Compound; Case; Theory; Remark; Shear DW energy (FK model) [eV/nm]; γDW (tensile, Frenkel-Kontorova) [eV/nm]; Domain wall (DW) width (tensile type, Frenkel-Kontorova estimate) [nm]
a bilayer of H-MoSTe (S-Mo-Te from the bottom) on H-MoSTe (Te-Mo-S from the bottom) sliding from AbA BcB to AbA CaC stacking; sites lettered from the bottom, anions in capitals; optB86b-vdW; "not checked against measurements; sensitive to the choice of valence shells"; 0.937; 1.493; 5.81